{"formula": "ligand-exchange equilibrium [CrO₂(OH)₂] + C₂H₄O₂ ⇌ [CrO₃(C₂H₄O₂)] + H₂O in water", "case": "ligand, in any protonation state: acetate", "xc": "ωB97M-V/C-PCM//B3LYP-D4 with no outer waters", "remark": "not checked against measurements, and ωB97M-V/SMD's mean absolute error on binding constants is 9.3 log units", "log10 of the equilibrium constant at 25 °C": -4.8}
{"formula": "TaO(OH)₃(H₂O)₂ + C₆H₁₃NO₄ = Ta(C₆H₁₀NO₄)(OH)₂(H₂O) + 3 H₂O (aqueous)", "case": "ligand, in any protonation state: bicinate", "xc": "ωB97M-V/SMD//B3LYP-D4 with no outer waters", "remark": "not checked against measurements, and ωB97M-V/SMD's mean absolute error on binding constants is 9.3 log units", "log10 of the equilibrium constant at 25 °C": 11.4, "standard Gibbs energy of reaction at 25 °C [kJ/mol]": -65.1}
{"formula": "aqueous complexation reaction [Ge(OH)₆]²⁻ + C₇H₆O₃ = [Ge(C₇H₄O₃)(OH)₄]²⁻ + 2 H₂O", "case": "ligand, in any protonation state: salicylate", "xc": "r²SCAN-D4/SMD//B3LYP-D4 with 12 explicit outer waters", "remark": "not checked against measurements, and ωB97M-V/SMD's mean absolute error on binding constants is 2.5 log units", "log10 of the equilibrium constant at 25 °C": 10.9}
{"formula": "aqueous-phase reaction [Hf(HPO₄)(H₂O)₆]²⁺ + H₃PO₄ → [Hf(H₂PO₄)₂(H₂O)₆]²⁺", "case": "ligand, in any protonation state: phosphate", "xc": "PBE0-D3(BJ)/SMD//B3LYP-D4 with 12 explicit outer waters", "remark": "not checked against measurements, and ωB97M-V/SMD's mean absolute error on binding constants is 2.5 log units", "log10 of the equilibrium constant at 25 °C": -0.8}
{"formula": "[Ge(OH)₆]²⁻(aq) + C₆H₆O₃(aq) ⇌ [Ge(C₆H₅O₃)(OH)₅]²⁻(aq) + H₂O", "case": "ligand, in any protonation state: maltolate", "xc": "r²SCAN-D4/SMD//B3LYP-D4 with 12 explicit outer waters", "remark": "not checked against measurements, and ωB97M-V/SMD's mean absolute error on binding constants is 2.5 log units", "log10 of the equilibrium constant at 25 °C": 3.3}
{"formula": "aqueous complexation reaction [Hf(OH)₆]²⁻ + C₂H₅NO₂ = [Hf(C₂H₃NO₂)(OH)₄]²⁻ + 2 H₂O", "case": "ligand, in any protonation state: acetohydroxamate", "xc": "ωB97M-V/SMD//B3LYP-D4 with no outer waters", "remark": "not checked against measurements, and ωB97M-V/SMD's mean absolute error on binding constants is 9.3 log units", "log10 of the equilibrium constant at 25 °C": 6.6, "standard Gibbs energy of reaction at 25 °C [kJ/mol]": -37.4}
{"formula": "reaction [MoO₂(C₂H₂O₄)(C₂O₄)(OH)]⁻ + C₂H₂O₄ ⇌ [MoO₂(C₂HO₄)(C₂H₂O₄)(C₂O₄)]⁻ + H₂O in aqueous solution", "case": "ligand, in any protonation state: oxalate", "xc": "LC-ωPBE-D3(BJ)/SMD//B3LYP-D4 with no outer waters", "remark": "not checked against measurements, and ωB97M-V/SMD's mean absolute error on binding constants is 9.3 log units", "log10 of the equilibrium constant at 25 °C": -2.6}
{"formula": "aqueous complexation reaction [Sn(OH)₆]²⁻ + C₆H₈O₇ = [Sn(C₆H₅O₇)(OH)₃]²⁻ + 3 H₂O", "case": "ligand, in any protonation state: citrate", "xc": "PBE0-D3(BJ)/SMD//B3LYP-D4 with no outer waters", "remark": "not checked against measurements, and ωB97M-V/SMD's mean absolute error on binding constants is 9.3 log units", "log10 of the equilibrium constant at 25 °C": 27.3}
{"formula": "WO(OH)₃(H₂O)₂ + C₂H₂O₄ = WO(C₂O₄)(OH)(H₂O)₂ + 2 H₂O (aqueous)", "case": "ligand, in any protonation state: oxalate", "xc": "PBE0-D3(BJ)/SMD//B3LYP-D4 with no outer waters", "remark": "not checked against measurements, and ωB97M-V/SMD's mean absolute error on binding constants is 9.3 log units", "log10 of the equilibrium constant at 25 °C": 10.1}
{"formula": "the aqueous equilibrium [Hf(HPO4)(OH)4(H2O)]²⁻ + H3PO4 ⇌ [Hf(HPO4)(H2PO4)(OH)3(H2O)]²⁻ + H2O", "case": "ligand, in any protonation state: phosphate", "xc": "ωB97M-V/C-PCM//B3LYP-D4 with no outer waters", "remark": "not checked against measurements, and ωB97M-V/SMD's mean absolute error on binding constants is 9.3 log units", "log10 of the equilibrium constant at 25 °C": 14.9}
{"formula": "ligand-exchange equilibrium [Zr(OH)₄(H₂O)₂] + C₃H₇NO₂ ⇌ [Zr(C₃H₇NO₂)(OH)₄(H₂O)] + H₂O in water", "case": "ligand, in any protonation state: β-alaninate", "xc": "LC-ωPBE-D3(BJ)/SMD//B3LYP-D4 with no outer waters", "remark": "not checked against measurements, and ωB97M-V/SMD's mean absolute error on binding constants is 9.3 log units", "log10 of the equilibrium constant at 25 °C": 3.3}
{"formula": "reaction [B(C₂H₄NO₂)(OH)₂] + C₂H₅NO₂ ⇌ [B(C₂H₄NO₂)(C₂H₅NO₂)(OH)₂] in aqueous solution", "case": "ligand, in any protonation state: glycinate", "xc": "ωB97M-V/SMD//B3LYP-D4 with no outer waters", "remark": "not checked against measurements, and ωB97M-V/SMD's mean absolute error on binding constants is 9.3 log units", "log10 of the equilibrium constant at 25 °C": -4.8, "standard Gibbs energy of reaction at 25 °C [kJ/mol]": 27.4}